First-principles data

We ran PET-OMat-S (machine-learned potential) on the (110) surface of rock-salt ZrN (space group Fm-3m) (16.3 Å film) and found that its surface energy σ is 2.26 J/m^2.